Simulation summary

Within DFT (LDA), WNbS2TeSe in Pm (remark: doubtful: it includes the strain energy of another functional's geometry) is found to have an excess enthalpy over a mechanical mixture of R3m WNbS2Se2 and R3m WNbS2Te2 of -6.753 meV atom⁻¹.